With PBEsol+D3(BJ), we obtain for Ga₂Al₂TeSe₅ (space group P1) (remark: doubtful: it includes the strain energy of another functional's geometry) a ΔH_mix relative to GaAlTe₃ (Cc) and GaAlSe₃ (Cc) of 8.174 meV per atom.